DFT results

formula & space group & case & functional & remark & result \\
\hline
trigonal titanium tin carbide TiSn3C4 & P3m1 & - & PBEsol & - & mean atomic volume 15.2 Å3/atom \\
monoclinic Ti2TaW5 intermetallic & C2/m & under biaxial strain of +1.5% in the (001) plane & PET-OMAD-S (machine-learned potential) & without LO-TO splitting & highest-frequency Γ mode without LO–TO splitting 290 cm^-1 \\
tetragonal PbLi2GeTe4 & I-42m & - & rev-vdW-DF2 & - & ΔEf -0.52 eV/atom \\
tetragonal ordered AlAs0.2Sb0.8 & I-4 & P = 0.5 GPa & M06-HF & - & theoretical band gap Eg 5.51 eV \\
rhombohedral palladium platinum chloride PdPtCl6 & R-3 & - & PET-MAD-S 1.6 (machine-learned potential) & - & Hill-averaged shear modulus GH 16.14 GPa; isotropic Young's modulus in the Voigt–Reuss–Hill (VRH) scheme 43.21 GPa; elastic tensor component C11 60.78 GPa; elastic tensor component C12 25.46 GPa; elastic tensor component C13 37.49 GPa; elastic tensor component C33 96.18 GPa \\
tetragonal FeNi2Cu intermetallic & P4/mmm & - & PET-OMat-S (machine-learned potential) & - & ΔEf -0.02 eV/atom \\
Sn3Ge3Se2Te4 & Cm & at 1.5 GPa & PBE0 & - & theoretical band gap Eg 0.92 eV \\
triclinic ordered Al0.75Ga0.25O & P1 & - & PBEsol & - & ΔEf -2.21 eV/atom \\
tetragonal V5Cr intermetallic & P4/mmm & - & HSE06 & - & mean atomic volume 12.7 Å3/atom \\
tetragonal MoCs2Cl4Br2 & I4/mmm & - & LDA & - & ΔEf -1.60 eV/atom \\
tetragonal Ge3Si2C & I-4m2 & - & BEEF-vdW & - & ΔEf 0.39 eV/atom \\
rhombohedral TiNbCuAl3 intermetallic & R3m & - & r²SCAN & - & mean density of states in a window of roughly ±0.2 eV centred on EF 0.549 states/eV per atom \\
InAl2NSb2 & Imm2 & - & r²SCAN & - & ΔEf -0.31 eV/atom \\
cubic titanium silver sulfide TiAg3S4 & P-43m & fixed TiAg3Se4 cell & PBEsol & - & mean density of states in a window of roughly ±0.2 eV centred on EF 0.595 states/eV per atom \\
tetragonal silver cadmium gallium telluride AgCd2GaTe4 & I-42m & (001) plane strained biaxially by +1%, remaining dimensions unchanged & LDA & - & theoretical band gap Eg 0.22 eV \\
tetragonal Na3PO4 & I-42m & - & SevenNet-0 (machine-learned potential) & without LO-TO splitting & highest-frequency Γ mode without LO–TO splitting 961 cm^-1 \\
Cs2SbOF5 & I4mm & - & LDA & - & mean atomic volume 19.9 Å3/atom \\
orthorhombic MoCo2 intermetallic & Immm & under biaxial strain of +2% in the (001) plane & r²SCAN & - & mean atomic volume 12.6 Å3/atom \\
rhombohedral B6Si & R-3m & - & PET-OMat-S (machine-learned potential) & - & lowest optical phonon frequency at Γ (imaginary shown as negative) 181.0 cm^-1 \\
tetragonal barium ruthenium zinc germanide BaRuZnGe2 & I-4m2 & - & HSE06 & - & mean atomic volume 21.6 Å3/atom \\
cubic Pd3In intermetallic & Pm-3m & - & r²SCAN & without LO-TO splitting & highest-frequency Γ mode without LO–TO splitting 195 cm^-1 \\
cubic Ti2WNi intermetallic & Fm-3m & +1.5% uniaxial deformation along [001], cell otherwise fixed & r²SCAN & without LO-TO splitting & highest-frequency Γ mode without LO–TO splitting 278 cm^-1 \\
rhombohedral CsAsTe2 & R3m & - & LDA (VWN) & - & theoretical band gap Eg 0.65 eV \\
Cs2HfBr6 & R-3m & - & r²SCAN & - & theoretical Eg^dir 3.696 eV \\
Sr3MgCo2O6 & C2 & - & r²SCAN & not the ground state & mean atomic volume 15.2 Å3/atom \\
tetragonal BeMgGeSiAs4 & I-4 & - & HSE03 & - & theoretical band gap Eg 1.34 eV \\
tetragonal copper aluminum sulfide Cu3AlS4 & I-42m & uniaxial strain ε = +0.75% along [001] & PBEsol & - & mean atomic volume 17.5 Å3/atom \\
orthorhombic palladium platinum silicide PdPtSi2 & Pmc2_1 & fixed CoPtSi2 cell & BEEF-vdW & - & mean density of states in a window of roughly ±0.2 eV centred on EF 0.270 states/eV per atom \\
orthorhombic manganese gallium tin silicide Mn6GaSn2Si3 & Cmmm & - & MACE-MPA-0 (machine-learned potential) & doubtful: the cell and its end members may not have kept one structure & mixing energy relative to Mn2GaSi and Mn2SnSi in the P4/mmm structure 4.371 meV/atom \\
MgCdO2 & R-3m & - & B3LYP & - & theoretical Eg^dir 3.827 eV \\
trigonal YLaCN2O2 & P3m1 & P = 20 GPa & HISS+SOC & without LO-TO splitting & highest-frequency Γ mode without LO–TO splitting 2314 cm^-1 \\
monoclinic calcium copper nitride Ca2CuN2 & C2/m & - & PBEsol & - & mean atomic volume 15.2 Å3/atom \\